DFT results

PBEsol run on BiSb3Se2TeS3, two-dimensional crystal finished: energy of mixing from BiSb3Se2Te4 and BiSb3Se2S4 as such sheets = 4.003 meV/atom